{"compound": "4H-SiC", "space_group": "P6_3mc, #186", "system": "Hf_C center, 4H polytype, hexagonal (h) C site, charge +2, Hf relaxed off the site, like an interstitial beside a vacancy, no free-carrier scattering, 1e20 defects/cm³", "method": "HSE06 (partly with r²SCAN force constants) + T-matrix and Boltzmann transport", "remark": "the same calculation in r2SCAN missed its lab check on dopants that give free carriers; from a small supercell, whose images affect the defect strongly", "average phonon-defect scattering rate at 2 THz due to the mass difference only [ns⁻¹]": 3.9, "average phonon-defect scattering rate at 3 THz due to the mass difference only [ns⁻¹]": 46, "average phonon-defect scattering rate at 4 THz due to the mass difference only [ns⁻¹]": 610, "average phonon-defect scattering rate at 6 THz due to the mass difference only [ns⁻¹]": 140, "average phonon-defect scattering rate at 8 THz due to the mass difference only [ns⁻¹]": 65, "average phonon-defect scattering rate at 12 THz due to the mass difference only [ns⁻¹]": 79}
{"compound": "AlN", "system": "Be_Al center, charge -1, no free-carrier scattering, 1e20 defects/cm³", "method": "HSE06 (partly with r²SCAN force constants) + T-matrix and Boltzmann transport", "remark": "the same calculation in r2SCAN missed its lab check on dopants that give free carriers", "average phonon-defect scattering rate at 2 THz due to the mass difference only [ns⁻¹]": 0.049, "average phonon-defect scattering rate at 3 THz due to the mass difference only [ns⁻¹]": 0.24, "average phonon-defect scattering rate at 4 THz due to the mass difference only [ns⁻¹]": 0.73, "average phonon-defect scattering rate at 6 THz due to the mass difference only [ns⁻¹]": 3.6, "average phonon-defect scattering rate at 8 THz due to the mass difference only [ns⁻¹]": 20, "average phonon-defect scattering rate at 12 THz due to the mass difference only [ns⁻¹]": 73}
{"compound": "AlSb", "system": "Si_Al center, charge +1, no free-carrier scattering, 1e20 defects/cm³", "method": "PBEsol (partly with r²SCAN force constants) + T-matrix and Boltzmann transport", "remark": "the same calculation in r2SCAN missed its lab check on dopants that give free carriers", "average phonon-defect scattering rate at 0.5 THz due to the mass difference only [ns⁻¹]": 6.9e-06, "average phonon-defect scattering rate at 1 THz due to the mass difference only [ns⁻¹]": 0.00015, "average phonon-defect scattering rate at 1.5 THz due to the mass difference only [ns⁻¹]": 0.0023, "average phonon-defect scattering rate at 2 THz due to the mass difference only [ns⁻¹]": 0.0081, "average phonon-defect scattering rate at 3 THz due to the mass difference only [ns⁻¹]": 0.0031}
{"compound": "GaAs", "system": "C_Ga center, charge +1, no free-carrier scattering, 1e20 defects/cm³", "method": "PBEsol (partly with r²SCAN force constants) + T-matrix and Boltzmann transport", "remark": "the same calculation in r2SCAN missed its lab check on dopants that give free carriers", "average phonon-defect scattering rate at 0.5 THz due to the mass difference only [ns⁻¹]": 0.0090, "average phonon-defect scattering rate at 1 THz due to the mass difference only [ns⁻¹]": 0.16, "average phonon-defect scattering rate at 1.5 THz due to the mass difference only [ns⁻¹]": 1.2, "average phonon-defect scattering rate at 2 THz due to the mass difference only [ns⁻¹]": 6.3, "average phonon-defect scattering rate at 3 THz due to the mass difference only [ns⁻¹]": 37, "average phonon-defect scattering rate at 4 THz due to the mass difference only [ns⁻¹]": 8.1}
{"compound": "cubic BAs", "space_group": "F-43m, #216", "system": "Hf_B center, charge +1, Hf relaxed off the site, no free-carrier scattering, 1e20 defects/cm³", "method": "HSE06 (partly with r²SCAN force constants) + T-matrix and Boltzmann transport", "remark": "the same calculation in r2SCAN missed its lab check on dopants that give free carriers; from a small supercell, whose images affect the defect strongly", "average phonon-defect scattering rate at 1.5 THz due to the mass difference only [ns⁻¹]": 1.6, "average phonon-defect scattering rate at 2 THz due to the mass difference only [ns⁻¹]": 7.8, "average phonon-defect scattering rate at 3 THz due to the mass difference only [ns⁻¹]": 200, "average phonon-defect scattering rate at 4 THz due to the mass difference only [ns⁻¹]": 100, "average phonon-defect scattering rate at 6 THz due to the mass difference only [ns⁻¹]": 41, "average phonon-defect scattering rate at 8 THz due to the mass difference only [ns⁻¹]": 67}
{"compound": "argutite (GeO2)", "system": "Sn_Ge center, neutral, 1e20 defects/cm³", "method": "HSE06 (partly with r²SCAN force constants) + T-matrix and Boltzmann transport", "remark": "the same calculation in r2SCAN missed its lab check", "average phonon-defect scattering rate at 1.5 THz due to the mass difference only [ns⁻¹]": 0.070, "average phonon-defect scattering rate at 2 THz due to the mass difference only [ns⁻¹]": 0.25, "average phonon-defect scattering rate at 3 THz due to the mass difference only [ns⁻¹]": 2.0, "average phonon-defect scattering rate at 4 THz due to the mass difference only [ns⁻¹]": 16, "average phonon-defect scattering rate at 6 THz due to the mass difference only [ns⁻¹]": 26, "average phonon-defect scattering rate at 8 THz due to the mass difference only [ns⁻¹]": 15}
{"compound": "InP", "system": "O_P center, neutral, 1 unpaired electron, 1e20 defects/cm³", "method": "PBEsol (partly with r²SCAN force constants) + T-matrix and Boltzmann transport", "remark": "the same calculation in r2SCAN missed its lab check; leaves out scattering by the defect's spin or reorientation", "average phonon-defect scattering rate at 0.5 THz due to the mass difference only [ns⁻¹]": 0.00099, "average phonon-defect scattering rate at 1 THz due to the mass difference only [ns⁻¹]": 0.021, "average phonon-defect scattering rate at 1.5 THz due to the mass difference only [ns⁻¹]": 0.21, "average phonon-defect scattering rate at 2 THz due to the mass difference only [ns⁻¹]": 0.84, "average phonon-defect scattering rate at 3 THz due to the mass difference only [ns⁻¹]": 0.11}
{"compound": "diamond (C)", "system": "Te_C center, charge -1, 1 unpaired electron, Te relaxed off the site, no free-carrier scattering, 1e20 defects/cm³", "method": "r²SCAN + T-matrix and Boltzmann transport", "remark": "this method missed its lab check on dopants that give free carriers; leaves out scattering by the defect's spin or reorientation", "average phonon-defect scattering rate at 4 THz due to the mass difference only [ns⁻¹]": 7.7, "average phonon-defect scattering rate at 6 THz due to the mass difference only [ns⁻¹]": 170, "average phonon-defect scattering rate at 8 THz due to the mass difference only [ns⁻¹]": 810, "average phonon-defect scattering rate at 12 THz due to the mass difference only [ns⁻¹]": 98, "average phonon-defect scattering rate at 16 THz due to the mass difference only [ns⁻¹]": 59, "average phonon-defect scattering rate at 24 THz due to the mass difference only [ns⁻¹]": 76}